{"compound": "cubic Y2O3", "space_group": "Ia-3", "system": "on the r2SCAN structure", "method": "r2SCAN with spin-orbit coupling", "calculated E_g [eV]": 4.67, "experiment": "band gap = 5.6 eV (cubic)"}
{"compound": "Be4Si2O7(OH)2", "space_group": "Cmc21", "method": "LAK", "calculated E_g [eV]": 6.57}